First-principles data

rigid-ion Morse (force field) run on Ca2TiO4 (Pbam) finished: cell volume per atom = 12.5 Å3/atom